DFT results

monoclinic WCa₂SrO₆ in Pc, No. 7
functional: HSE06
calculated Eg^dir: 4.84 eV
calculated band gap including spin-orbit coupling: 4.67 eV

tetragonal Mn₂Li₄N₂S in I4/mmm, No. 139
functional: r²SCAN+rVV10
calculated Eg^dir: 1.13 eV

AsS3 in P6
functional: HSE06
calculated band gap: 1.42 eV

orthorhombic Sr₂RaCl₆ in Immm, No. 71
functional: r²SCAN
electronic part of the relative permittivity at the r²SCAN level: 2.78